Computed values

1. YMg2Si2 (P4/mmm, tetragonal), biaxially strained by -0.8% in the (001) plane: HSEsol calculated band gap 0.00 eV
2. MgSi (Pnma, orthorhombic): DFT-PBEsol bulk modulus 65 GPa